First-principles data

Calculations on Ag2GeSe2S (Cmc2_1, #36) with r2SCAN+rVV10 yield a bulk modulus of 52 GPa.
Calculations on sodium nickel selenide (NaNi2Se2) (P-3m1, #164) with r2SCAN yield a bulk modulus of 31 GPa.
With r2SCAN, we obtain for CuSc17Ir6O36 (P1) a bulk modulus of 184 GPa.
Calculations on rhodium lead antimonide (Rh3Pb2Sb) (P6/mmm, #191) with r2SCAN yield a bulk modulus of 132 GPa.
Calculations on Sc4N2S3 (C2/m, #12) with r2SCAN yield a bulk modulus of 100 GPa.
Calculations on lanthanum nickel iridium silicide (La2Ni3IrSi4) (P4mm, #99) with r2SCAN yield a bulk modulus of 138 GPa.
With PBEsol, we obtain for titanium selenide (Ti2Se) (Pnnm, #58) a bulk modulus of 143 GPa.
With r2SCAN+rVV10, we obtain for NiHg7As8P8 (P1) a bulk modulus of 27 GPa.